DFT results

| Crystal | Symmetry | System | Theory | Result |
|---|---|---|---|---|
| SrMgPdZn | R3m | - | DFT-PBEsol | density of states within about 0.4 eV of the Fermi level 0.488 states/eV per atom |
| In$_{3}$Ga$_{2}$Sb$_{5}$(1 0 0) surface | I$\bar{4}$m2 | t$_{film}$ = 9.0 Å | DFT-PBEsol | electron affinity 4.07 eV |